Simulation summary

Task: estimate the r²SCAN result for MgZnO$_2$:Ce (space group Pmc2₁) with Ce substituting 6.25% of Mg, [Ce_Mg] = 1.3×10²¹ cm⁻³ (ordered alloy, neutral dopants in a periodic supercell, undoped r2SCAN lattice parameters, without SOC) (remark: not checked against measurements; dopant states pin the Fermi level, so the carrier count is an estimate).
Answer: mean energy of the second-lowest majority-spin Ce f level in the conduction band (above the valence band edge) 4.86 eV, bottom of the second-lowest majority-spin Ce f level in the conduction band (above the valence band edge) 4.30 eV, top of the second-lowest majority-spin Ce f level in the conduction band (above the valence band edge) 5.68 eV, filling of the second-lowest majority-spin Ce f level in the conduction band 0.0 % and share on Ce of the second-lowest majority-spin Ce f level in the conduction band 85 %